Calculated properties

Formula & System & Method & Remark & Result \\
\hline
third transition state in the aqueous oxidation of the Ga-P bond of Ga(OH)2(H2O)-PH2 (a cluster model of GaP) by H2O2 & 3 further explicit waters, etchant at 1 mol/L, multistep oxidation; at this point: Ga-P breaks & ωB97M-V/SMD//B3LYP-D4 & - & Ga-P Wiberg bond order (bond to the leaving group) 0.15; intrinsic atomic orbital charge on the central Ga 1.32 e; intrinsic atomic orbital charge on the leaving P 0.59 e \\
gas-phase reaction SbCl3(py) → SbCl3 + pyridine & py: pyridine & a collision-limit estimate on r2SCAN-D4//PBE0-D3(BJ) & not checked against measurements & log10 of an upper bound on the high-pressure rate constant in s⁻¹ (200 °C) 12.5 \\